Computed values

Calculations on LiFeP in P4/nmm, No. 129 with r2SCAN meta-GGA yield a B0 of 52 GPa.